Computed values

W₃Te₂Se₄ (P-6m2) | r2SCAN | powder d: 12.3 pm/V | largest d with pump and harmonic polarised alike: 17.8 pm/V | Miller ratio: 0.008 pm/V
Y₂(CO₃)₂(C₂O₄)·2H₂O (Cmcm) | r²SCAN+rVV10 | powder d: 0.00 pm/V | largest d with pump and harmonic polarised alike: 0.00 pm/V
SiSe (Cmc2₁) | r2SCAN | powder d: 582 pm/V | largest d with pump and harmonic polarised alike: 1350 pm/V | Miller ratio: 1.984 pm/V
Au₃P₁₁ (Cm) | r2SCAN | powder d: 44.7 pm/V | largest d with pump and harmonic polarised alike: 62.1 pm/V | Miller ratio: 0.021 pm/V
Rb2HgSnTe4 (I-42m) | r2SCAN | powder d: 72.7 pm/V | largest d with pump and harmonic polarised alike: 99.4 pm/V | Miller ratio: 0.267 pm/V
Dy₃CuGeS₇ (P6₃) | r2SCAN | powder d: 4.32 pm/V | largest d with pump and harmonic polarised alike: 5.16 pm/V | Miller ratio: 0.019 pm/V
Lu₃Y₁₃O₂₄ (C2) | r2SCAN | powder d: 0.18 pm/V | largest d with pump and harmonic polarised alike: 0.26 pm/V | Miller ratio: 0.008 pm/V
AgAl₃As₂Te₂ (P-4m2) | r2SCAN | powder d: 19.2 pm/V | largest d with pump and harmonic polarised alike: 26.3 pm/V | Miller ratio: 0.056 pm/V